Crystal; Symmetry; Functional; Formation enthalpy [eV per atom]
MnCoSi4; P4/mmm; DFT (r2SCAN); -0.22